1. non-polar orthorhombic (Pbcn) HfO2 with Sc on 12.5% of the cation sites and compensating vacancies on 3.12% of the O sites, stress-free, one quasi-random Hf28Sc4O62 cell: PBEsol (remark: not checked against measurements) min(a_pc, b_pc, c_pc) 4.930 Å, second-longest pseudocubic lattice parameter 5.197 Å, long-axis lattice parameter of the pseudocubic cell 5.647 Å
2. titanium monoaluminide (P4/mmm), bound B–vacancy pair, with the vacancy on the Ti site,: PBEsol on rescaled r2SCAN geometries (remark: not checked against measurements; run without spin, though r2SCAN would give the crystal moments; it has a very soft mode at the vacancy, so its vibrations are rough) log₁₀(N_vac/N_host) for a trapped B fraction of 0.5 at T = 100 °C -7.0, log₁₀(N_vac/N_host) for a trapped B fraction of 0.5 at T = 400 °C -4.7, log₁₀(N_vac/N_host) for a trapped B fraction of 0.5 at T = 800 °C -3.6
3. CHC(O)O_ads on ruthenium (10-15): RPBE//rev-vdW-DF2 (remark: the same calculation in rev-vdW-DF2 missed its lab check) formation energy relative to CH4(g), H2O(g) and H2(g) 3.28 eV
4. InGaZnO4 (amorphous, low density, 4.75 g/cm³), O atom (bonded to 1 In, 1 Ga and 1 Zn at 1.83 to 2.06 Å), pristine, quenched model 1: HSE06 on r2SCAN geometries (remark: such values missed their lab check; a learned potential made the glass) C_Q(¹⁷O) 5.27 MHz
5. InPd2Lu2 (P4/mbm), r2SCAN-optimized geometry: PBEsol + Boltzmann transport with a constant relaxation time (remark: the same calculation in r2SCAN missed its lab check on Hall coefficients for a constant mean free path) weak-field ordinary Hall coefficient at 295 K with the magnetic field along the a axis -1.03 ×10⁻¹⁰ m³/C, normal Hall coefficient at 295 K in a weak magnetic field parallel to c (negative for n-type conduction) -3.17 ×10⁻¹⁰ m³/C, orientation-averaged normal Hall coefficient at 295 K (low field, negative for n-type conduction) -1.75 ×10⁻¹⁰ m³/C
6. N2H4* → 2 NH2* on acac-precovered Rh(111) (1.3 acac/nm²), 1.57 nm² cell, acac: acetylacetonate: harmonic transition-state theory on optB88-vdW//rev-vdW-DF2 (remark: the same calculation in rev-vdW-DF2 missed its lab check on clean surfaces' barriers) log10 of the forward rate constant in s⁻¹ at 200 °C 9.8, log10 of the forward rate constant in s⁻¹ at 300 °C 10.4, log10 of the forward rate constant in s⁻¹ at 400 °C 10.9, log10 of the reverse rate constant in s⁻¹ at 300 °C, per site at unit coverages -0.3
7. the reaction N2* → 2 N* on Cu(111): harmonic transition-state theory on optB88-vdW//rev-vdW-DF2 (remark: the same calculation in rev-vdW-DF2 missed its lab check on barriers) log10 of the forward rate constant in s⁻¹ at 200 °C -31.7, log10 of the forward rate constant in s⁻¹ at 300 °C -24.6, log10 of the forward rate constant in s⁻¹ at 400 °C -19.6, log10 of the reverse rate constant in s⁻¹ at 300 °C, per site at unit coverages 3.3, log10 of the probability of reaction per surface impingement from the gas at 300 °C -36.7
8. the reaction H2O* + Cl* → HCl* + OH* on Mo/N-terminated β-Mo2N(001): RPBE//rev-vdW-DF2 (remark: not checked against measurements) reaction energy at infinite separation of the adsorbed species 1.32 eV
9. borophosphosilicate glass (Si28B6P4O75, B:P:Si = 3:2:14), one H2O molecule, at the bottleneck of one simulation cell, in a ring of 6 Si, 1 B, 1 P and 8 O atoms, centered 2.13 Å from the nearest atom of the unperturbed glass, shortest contact H–O 1.77 Å: r2SCAN+rVV10 (remark: not checked against measurements; the glass is a bond-switching model; a lower path may be missing) overall permeation barrier along the optimal minimum-energy path (MEP) through the glass, referenced to the isolated gas species -0.03 eV, migration energy E_m (deepest site to the peak of the lowest-barrier path across the glass) 0.95 eV, zero-point energy (ZPE) correction to the energy barrier for permeation 0.12 eV
10. otherwise Cl-passivated Si(001)-2×1 surface, reaction SiH2Cl2(g) → SiH2Cl* + Cl* (dissociative adsorption) at the two atoms of one dimer (bare Si and bare Si), A = 2.36 nm² per surface cell: r2SCAN+rVV10 Si-Si internuclear distance across the new bond in the optimized product structure 2.37 Å, Cl-Si bond length of the newly formed bond in the product 2.06 Å
11. amorphous In-Ga-O with In:Ga = 1:1, In atom (neighbours O at 2.02, 2.15, 2.18, 2.18, 2.24 and 2.25 Å; nearest metal In at 3.13 Å; 5.2 Å from the defect) at an O vacancy holding one H (charge 0; as H on metal; the missing O was bonded to 3 Ga; nearest metals Ga at 1.8 Å, In at 2.0 Å, Ga at 2.7 Å, Ga at 3.3 Å and Ga at 3.4 Å): r²SCAN (remark: not checked against measurements; a learned potential made the glass; this method's Ga and In couplings were 30 to 70% too small in two measured radicals; the isotropic part lacks core polarization; this form is never the stable one in HSE06) Fermi contact term for ¹¹⁵In 53.9 MHz, ¹¹⁵In hyperfine coupling tensor principal component (smallest in magnitude) 51.5 MHz, ¹¹⁵In hyperfine coupling tensor principal component (intermediate in magnitude) 51.7 MHz, ¹¹⁵In hyperfine interaction along the principal axis of strongest coupling 58.4 MHz
12. loss of one N atom from adsorbed CH2N to the Al/Co-terminated CoAl(110) surface, leaving CH2* and N*: harmonic transition-state theory on optB88-vdW//rev-vdW-DF2 (remark: the same calculation in rev-vdW-DF2 missed its lab check on barriers) log10 of the forward rate constant in s⁻¹ at 200 °C -5.4, log10 of the forward rate constant in s⁻¹ at 300 °C -2.1, log10 of the forward rate constant in s⁻¹ at 400 °C 0.2, log10 of the reverse rate constant in s⁻¹ at 300 °C, per site at unit coverages -0.2